Crystal	Symmetry	System	Method	Result
monoclinic GeSi₄O₁₀	Cm	N replacing O (site 3 of 7), 1 out of 20	r2SCAN+D3(BJ)	net spin magnetisation per cell 1 Bohr magnetons; maximum atom-resolved spin moment 0.613 Bohr magnetons
V2WFe	Fm-3m	Nb substituting for V, 1 in 16	PET-OMat-S (machine-learned potential)	substitutional energy 0.54 eV